DFT results

| Formula | Symmetry | Functional | Result |
|---|---|---|---|
| Li2ThSnBr8 | P-1 | HSE | calculated band-gap energy 3.7 eV |
| orthorhombic AlZnIrCa | Cmc2_1 | r²SCAN | N(EF) 0.51 per eV per atom |
| Al3Na4Ge3O12Br sodalite | - | r²SCAN | conduction-band density-of-states effective mass 0.47 m0; Nc at 300 K 8e+18 cm⁻³; energy separation between the two lowest conduction bands 1.71 eV; hole DOS effective mass 32 m0; hole effective density of states (Nv) at 300 K 4.6e+21 cm⁻³; valence-band separation Ev1 − Ev2 0.00 eV |
| orthorhombic In3MgSr2 | Fmmm | r²SCAN | heat of formation -0.5 eV per atom |